Computed values

Q: What does r2SCAN give for Mg2GeSiO6 (space group Cc, monoclinic)?
A: The electron effective mass is 0.44 electron masses.

Q: What does LDA give for GaAlAsSb (space group Pmm2, orthorhombic)?
A: The formation energy is -0.24 eV per atom.